crystal	symmetry	method	remark	K0 [GPa]
monoclinic cesium lead bromide Cs2PbBr4	C2/m, monoclinic	PET-OMat-S (machine-learned potential)	-	10
rhombohedral Pb3GeS4	R-3m, rhombohedral	GGA-PBEsol	-	62
AuSbSn	F-43m	LDA	-	86
tetragonal ordered IrGa0.5Al0.5	P4/mmm, tetragonal	PET-OMAD-S (machine-learned potential)	-	225
trigonal CaLaPt2Zn2 intermetallic	P-3m1, trigonal	HSE	-	70
tetragonal cobalt vanadium silicide Co2VSi2	I4/mmm, tetragonal	GGA-PBEsol	-	205
orthorhombic scandium lutetium tantalum oxide ScLu2TaO7	Cmcm, orthorhombic	SevenNet-l3i5 (machine-learned potential)	-	171
half-Heusler HfIrSb	-	HSE	-	176
Pb3Zr2HfO9	P3m1	GGA-PBEsol	-	133
cubic Sc3SiC	Pm-3m, cubic	SevenNet-l3i5 (machine-learned potential)	-	113
orthorhombic Cu2CdSiS2Te2	Fmm2, orthorhombic	PET-OMat-S (machine-learned potential)	-	55
monoclinic AlB3P4	Cm, monoclinic	GGA-PBEsol	-	133
monoclinic ordered Ga0.5Al0.5As0.75Sb0.25	C2, monoclinic	HISS	-	74
cubic hafnium indium boride Hf3InB	Pm-3m, cubic	optPBE-vdW	-	125
trigonal ordered Ba0.5Ca0.5AuSb	P-3m1, trigonal	HSE	-	52
trigonal rubidium lead thallium bromide RbPbTlBr6	P312, trigonal	GGA-PBEsol	-	10
tetragonal Ba2Ga intermetallic	I4/mcm, tetragonal	GGA-PBEsol	-	19
tetragonal hafnium gallium sulfide HfGaS	P4/nmm, tetragonal	PET-OMAD-S (machine-learned potential)	-	128
monoclinic Cu2CdGeSSe3	Cm, monoclinic	PET-MAD-S 1.6 (machine-learned potential)	-	61
orthorhombic TaNi5 intermetallic	Cmmm, orthorhombic	GGA-PBEsol	-	237
In5PAs2Sb2	C2/m	PET-MAD-S 1.6 (machine-learned potential)	-	56
hexagonal MoNiAl intermetallic	P-6m2, hexagonal	GGA-PBEsol	-	196
cubic TiNiCuZn intermetallic	F-43m, cubic	GGA-PBEsol	-	164
tetragonal barium nickel rhodium germanide BaNiRhGe2	I-4m2, tetragonal	GGA-PBEsol	-	68
Li2HfZnIn2	I4mm	PET-OMAD-S (machine-learned potential)	-	53
orthorhombic Ti3Fe6In2Ga intermetallic	Immm, orthorhombic	r²SCAN	doubtful	117
monoclinic hafnium niobium molybdenum nitride HfNbMo2N4	P2/m, monoclinic	GGA-PBEsol	-	334
Li5AgCu4	Cmmm	PET-MAD-S 1.6 (machine-learned potential)	-	42
Li5Pt	P-62m	GGA-PBEsol	-	33
tetragonal BaCa2LaNi intermetallic	P4/mmm, tetragonal	GGA-PBEsol	-	27
Cs3AuCl2	I4/mmm	rev-vdW-DF2	-	12
MgYPdRh	F-43m	GGA-PBEsol	-	111